Computed values

According to rev-vdW-DF2, the reaction CH3C(CH2)C(CH2)CH2* + O* → CH3C(CH)C(CH2)CH2* + OH* on the Ru(10-15) surface (remark: this method missed its lab check) has an activation barrier from the separately adsorbed reactants of 1.76 eV.
According to optB88-vdW//rev-vdW-DF2, IrF6_ads + BH2_ads → IrF5_ads + BH2F_ads over Ir(111) (remark: the same calculation in rev-vdW-DF2 missed its lab check; a reactant or product has no intact minimum; further bonds break past the saddle) has an activation barrier from the separately adsorbed reactants of 0.39 eV.